Calculated properties

Q: What does MACE-MPA-0 (machine-learned potential) give for RuTiZrPb3O9 in Amm2 (+1.2% isotropic strain within the (100) plane)?
A: The strain energy is 1.825 meV atom⁻¹ and the avg. in-plane stress (+ = tension) is 1.718 GPa.

Q: What does PET-OMat-S+D3(BJ) (machine-learned potential) give for GaAlTeSSe in Pc (applied [100]–[010] shear of +1.12%)?
A: The strain energy is 0.258 meV atom⁻¹ and the shear stress component is 0.258 GPa.

Task: estimate the MACE-MPA-0 (machine-learned potential) result for ordered Ga0.5Al1.5NP in P3m1 (+1.5% isotropic strain within the (11-20) plane).
Answer: strain energy 4.025 meV atom⁻¹ and avg. in-plane stress (+ = tension) 2.751 GPa

Task: estimate the r2SCAN+D3(BJ) result for HgCl2 in Pnma (+4.5% biaxial strain in the (100) plane).
Answer: strain energy 7.395 meV atom⁻¹ and avg. in-plane stress (+ = tension) 0.993 GPa

Task: estimate the r2SCAN result for BiTiBaNaO6 in F-43m (-0.5% isotropic strain within the (001) plane).
Answer: strain energy 0.841 meV atom⁻¹ and avg. in-plane stress (+ = tension) -1.706 GPa

Q: What does MACE-MPA-0 (machine-learned potential) give for AgAlMo8Nb4Ti2 in C2/m (uniaxial strain ∥ [100]: +0.8%)?
A: The strain energy is 0.432 meV atom⁻¹ and the longitudinal stress in uniaxial tension (+) or compression (−) is 0.997 GPa.

Task: estimate the GFN1-xTB (tight binding) result for GeSi5 in P2/c (+3% isotropic strain within the (001) plane).
Answer: strain energy 14.82 meV atom⁻¹ and avg. in-plane stress (+ = tension) 3.387 GPa

Task: estimate the r2SCAN+rVV10 result for ordered PbSe0.5S0.5 in P4/mmm (applied [001]–[110] shear of +3%).
Answer: strain energy 1.439 meV atom⁻¹ and shear stress component 0.557 GPa

Q: What does PET-OMAD-S (machine-learned potential) give for In2W3O12 in Pbcn (-1.5% biaxial strain in the (001) plane)?
A: The strain energy is 1.456 meV atom⁻¹ and the avg. in-plane stress (+ = tension) is -0.775 GPa.

Task: estimate the PBEsol result for NiAs-type aluminum arsenide (-2% isotropic strain within the (0001) plane) (remark: doubtful).
Answer: strain energy 6.574 meV atom⁻¹

Q: What does SevenNet-l3i5 (machine-learned potential) give for Ni7Pt in P-6m2 (+2.4% isotropic strain within the (0001) plane)?
A: The strain energy is 12.42 meV atom⁻¹ and the avg. in-plane stress (+ = tension) is 6.720 GPa.

Task: estimate the SevenNet-l3i5 (machine-learned potential) result for Co6NiGe in P-6m2 (-0.75% isotropic strain within the (0001) plane).
Answer: strain energy 1.368 meV atom⁻¹ and avg. in-plane stress (+ = tension) -2.635 GPa

Task: estimate the r2SCAN result for B1 yttrium nitride (under uniaxial strain of +2% in the [001] direction, other dimensions fixed).
Answer: strain energy 5.677 meV atom⁻¹ and longitudinal stress in uniaxial tension (+) or compression (−) 5.941 GPa

Q: What does PET-OMat-S+D3(BJ) (machine-learned potential) give for Sb2SSeTe in C2/m ((100) in-plane biaxial strain of -3%, no out-of-plane cell relaxation)?
A: The strain energy is 15.51 meV atom⁻¹ and the avg. in-plane stress (+ = tension) is -3.260 GPa.

Task: estimate the r2SCAN result for Cu5AgNi in R3m ((0001) in-plane biaxial strain of +2%, no out-of-plane cell relaxation) (remark: doubtful).
Answer: strain energy 10.57 meV atom⁻¹

Task: estimate the r2SCAN result for LuCaNaH6 in P-6 (+0.8% isotropic strain within the (11-20) plane).
Answer: strain energy 0.360 meV atom⁻¹ and avg. in-plane stress (+ = tension) 0.974 GPa

Task: estimate the PET-OMat-S (machine-learned potential) result for Bi2Ca4O in I4/mmm ((100) in-plane biaxial strain of +4.5%, no out-of-plane cell relaxation).
Answer: strain energy 31.71 meV atom⁻¹ and avg. in-plane stress (+ = tension) 3.756 GPa

Q: What does EAM (force field) give for Ag8Au in I4/mmm (+0.5% isotropic strain within the (001) plane)?
A: The strain energy is 0.207 meV atom⁻¹ and the avg. in-plane stress (+ = tension) is 0.378 GPa.

Task: estimate the PET-MAD-S 1.6 (machine-learned potential) result for hexagonal strontium nickelate in P63/mmc (+1.6% isotropic strain within the (11-20) plane).
Answer: strain energy 4.865 meV atom⁻¹ and avg. in-plane stress (+ = tension) 3.933 GPa

Q: What does MACE-MPA-0 (machine-learned potential) give for InAu2Pd in P3m1 (uniaxial strain ∥ [11-20]: -0.75%)?
A: The strain energy is 0.052 meV atom⁻¹ and the longitudinal stress in uniaxial tension (+) or compression (−) is -0.116 GPa.

Q: What does PET-OMat-S (machine-learned potential) give for Ru6FeW in P4/mmm (applied [001]–[110] shear of +1.12%) (remark: not the ground state)?
A: The strain energy is 1.026 meV atom⁻¹ and the shear stress component is 2.134 GPa.

Task: estimate the HSE06 result for ordered Mg0.25Cd0.75O in Pmmm (+3% isotropic strain within the (001) plane) (remark: doubtful: two programs disagree under PBEsol).
Answer: strain energy 15.61 meV atom⁻¹

Task: estimate the PET-MAD-S 1.6 (machine-learned potential) result for ordered PbS0.625Se0.125Te0.25 in P2/m (under uniaxial strain of +4.5% in the [001] direction, other dimensions fixed).
Answer: strain energy 12.57 meV atom⁻¹ and longitudinal stress in uniaxial tension (+) or compression (−) 2.994 GPa

Task: estimate the PBEsol result for ordered Ga0.2Al0.8As0.8Sb0.2 in Imm2 (-1.5% isotropic strain within the (001) plane).
Answer: strain energy 3.618 meV atom⁻¹ and avg. in-plane stress (+ = tension) -1.607 GPa

Q: What does rigid-ion Morse (force field) give for ordered Ti0.5Zr0.5O2 in C2/m (uniaxial strain ∥ [001]: -3%)?
A: The strain energy is 7.683 meV atom⁻¹ and the longitudinal stress in uniaxial tension (+) or compression (−) is -6.124 GPa.

Task: estimate the rigid-ion Morse (force field) result for davemaoite (calcium metasilicate) in Pm-3m (uniaxial strain ∥ [001]: -1.5%).
Answer: strain energy 1.006 meV atom⁻¹ and longitudinal stress in uniaxial tension (+) or compression (−) -2.241 GPa

Q: What does PET-OMat-S+D3(BJ) (machine-learned potential) give for NiPtTi2Si2 in R3m (uniaxial strain ∥ [11-20]: -1.2%)?
A: The strain energy is 1.570 meV atom⁻¹ and the longitudinal stress in uniaxial tension (+) or compression (−) is -2.654 GPa.

Task: estimate the PET-OMat-S (machine-learned potential) result for Ga4HgAs4S in R3m (+1.2% isotropic strain within the (10-10) plane).
Answer: strain energy 2.570 meV atom⁻¹ and avg. in-plane stress (+ = tension) 1.387 GPa

Task: estimate the r2SCAN result for KAgO2 in Pmmm (-3% biaxial strain in the (001) plane).
Answer: strain energy 13.26 meV atom⁻¹ and avg. in-plane stress (+ = tension) -4.449 GPa

Task: estimate the BEEF-vdW result for vysotskite (palladium sulfide) (under uniaxial strain of +2.4% in the [100] direction, other dimensions fixed).
Answer: strain energy 4.410 meV atom⁻¹ and longitudinal stress in uniaxial tension (+) or compression (−) 3.350 GPa

Q: What does r2SCAN give for 51R-silicon carbide in R3m (uniaxial strain ∥ [0001]: +1.2%)?
A: The strain energy is 2.559 meV atom⁻¹ and the longitudinal stress in uniaxial tension (+) or compression (−) is 6.677 GPa.

Q: What does rigid-ion Morse (force field) give for CaIrO3-type magnesium metasilicate (-3% isotropic strain within the (001) plane)?
A: The strain energy is 21.46 meV atom⁻¹ and the avg. in-plane stress (+ = tension) is -14.00 GPa.